formula & space group & system & functional & remark & result \\
\hline
tetragonal RbKCaH$_4$(1 0 0) & I4mm & thickness t = 8.8 Å & HSE06 & - & E$_{vac}$ − E$_{VBM}$ 4.70 eV \\
V2Pd & P4/nmm & (100) surface, 4.4 Å film & PBEsol+DMFT & - & computed band gap 0.00 eV \\
trigonal Au$_2$Zn$_3$ & P$\bar{3}$m1 & Pd$_{Au}$ center, 1 out of 18 & MACE-MPA-0 (machine-learned potential) & - & substitution energy -0.50 eV \\
cubic LiTiRhPb & F$\bar{4}$3m & - & LAK & - & median optical transition energy 2.521 eV \\
tetragonal CeNi$_2$Ge$_2$ & I4/mmm & Co$_{Ni}$ center, doped with 25% cobalt & PBEsol & - & reflectivity at 589 nm 46.23 %; 589 nm refractive index 2.459; k (589 nm) 2.516; 193 nm refractive index 1.881; k (193 nm) 2.357 \\
trigonal Ga$_3$AlSe$_3$S & P3m1 & Te$_{Se}$ center (site 6 of 6), 1 out of 18 & r2SCAN+D3(BJ) & - & computed widest gap in the density of states around E$_F$ 1.387 eV; computed energy gap between occupied and unoccupied states 1.387 eV \\
MnFeCo6Ga4 & I4/mmm & - & LDA & - & N(E) within ~0.4 eV of E$_F$ 0.630 states/eV per atom; spin polarization ratio near the Fermi energy 12.37 %; largest local spin magnetic moment μ$_{spin}$ 2.768 Bohr magnetons \\
tetragonal Zr$_4$PtSi & P4/mcc & neutral Pt$_{Zr}$ center, 24-atom supercell & LDA & - & N(E) within ~0.4 eV of E$_F$ 0.948 states/eV per atom \\
tetragonal silver aluminum telluride & I$\bar{4}$2d & Cr$_{Al}$ center, 1 out of 10 & PBEsol+DMFT & - & largest paramagnetic-state d-shell local moment at long times 3.911 Bohr magnetons; largest instantaneous d-shell magnetic moment 4.063 Bohr magnetons \\
rhombohedral cadmium metastannate(11$\bar{2}$0) & R3c & thickness t = 8.3 Å & HSE06 & - & average nearest-neighbour interatomic distance 2.045 Å; distance between the top and bottom atomic planes of the slab 7.391 Å; smallest interatomic separation 1.956 Å \\
rhombohedral Rb$_3$K$_2$CuSb$_2$ & R$\bar{3}$m & Ca$_{Rb}$ center (next to 3 Cu, 4 K, 4 Rb and 3 Sb), 1 out of 12 & LDA & doubtful: it includes the strain energy of another functional's geometry & substitution energy 0.51 eV \\
NaFeO2 & Pc & F substituting for O (site 2 of 2), 1 in 16 & LDA & - & net spin magnetization integrated over the cell 1 Bohr magnetons; largest local spin magnetic moment μ$_{spin}$ 3.616 Bohr magnetons \\
1T-VSe2 & P-3m1 & - & PBEsol+DMFT & - & largest paramagnetic-state d-shell local moment at long times 0.662 Bohr magnetons; largest instantaneous d-shell magnetic moment 1.947 Bohr magnetons \\
Ca4Ir4Ru3Au & P2/m & - & r2SCAN & - & computed band gap 0.00 eV \\
orthorhombic Ru$_2$NiAg & Cmmm & In$_{Ag}$ center, 1 out of 9 & MACE-MPA-0 (machine-learned potential) & - & substitution energy -0.74 eV \\
rhombohedral CrSb$_3$SeS$_7$ & R3m & - & PBEsol+DMFT & - & largest paramagnetic-state d-shell local moment at long times 2.459 Bohr magnetons; largest instantaneous d-shell magnetic moment 2.884 Bohr magnetons \\
hexagonal Mg$_{14}$NiSn & P$\bar{6}$m2 & neutral C$_{i}$ center, 32-atom supercell & PBEsol & doubtful: the cells may differ in a second way, such as a distortion that only some of them made, so their differences needn't come from the stated change & N(E) within ~0.4 eV of E$_F$ 0.383 states/eV per atom \\
orthorhombic Ti$_2$RuCoSi$_2$ & Pmn2$_1$ & - & BEEF-vdW & - & N(E) within ~0.4 eV of E$_F$ 0.715 states/eV per atom \\
La2SeF2Cl2 & R-3m & sheet, 1 layer & r2SCAN+D3(BJ) & - & electron band mass 0.86 m₀ \\
tetragonal MgPd$_5$Ag$_4$(1 0 1) & P4/mmm & thickness t = 12.3 Å & rMS-RPBEl & doubtful: it includes the strain energy of another functional's geometry & specific surface energy 1.34 J m⁻² \\
cubic indium disilicate & Fd$\bar{3}$m & Zn$_{In}$ center, 1 out of 8 & MS1 & doubtful: it includes the strain energy of another functional's geometry & substitution energy 1.75 eV \\
rhombohedral In$_5$Sn & R32 & neutral V$_{Sn}$ center, 24-atom supercell & PBEsol & - & avg. 1NN radial relaxation around the defect (+ outward, − inward) -0.071 Å; maximum host-atom displacement 0.090 Å \\
tetragonal Cs$_2$SnBr$_4$I$_2$(1 0 0) & I4/mmm & thickness t = 11.9 Å & LDA & - & CBM depth below vacuum 5.14 eV \\
rhombohedral germanium diiodide & R$\bar{3}$m & - & rVV10 & - & directional harmonic mean hole mass ⟨1/m$_h$*⟩⁻¹ 1.736 m₀ \\
monoclinic Ba$_2$CaAg$_2$S$_4$(0 1 0) & C2/m & thickness t = 4.0 Å & PBEsol & - & computed E$_g$^dir 1.862 eV \\
trigonal Li$_2$BaSrBi$_2$(11$\bar{2}$0) & P$\bar{3}$m1 & thickness t = 9.9 Å & HSE12s & - & CBM depth below vacuum 2.51 eV \\
tetragonal LaPt$_2$ZnSi(1 0 0) & P4/nmm & thickness t = 4.2 Å & r2SCAN & - & N(E) within ~0.2 eV of E$_F$ 0.528 states/eV per atom \\
tetragonal ScPt$_2$Si$_2$ & P4/nmm & Zr$_{Sc}$ center, 1 out of 8 & PET-OMat-S (machine-learned potential) & - & substitution energy 0.30 eV \\
monoclinic ScLaSe$_3$ & P2$_1$/m & - & MACE-MPA-0 (machine-learned potential) & - & formation enthalpy -1.81 eV/atom \\
monoclinic strontium metavanadate(0 1 0) & C2/m & thickness t = 5.4 Å & PBEsol & - & specific surface energy 0.54 J m⁻² \\
tetragonal Sr$_2$YCu$_3$O$_6$(1 0 1) & P4/mmm & thickness t = 3.6 Å & r2SCAN & - & specific surface energy 0.99 J m⁻² \\
triclinic TiSn$_3$S$_5$Se$_3$ & P1 & - & optB86b-vdW & doubtful: the average over energy may be far from the value at the Fermi level itself, and can even change the other way & N(E) within ~0.4 eV of E$_F$ 0.281 states/eV per atom \\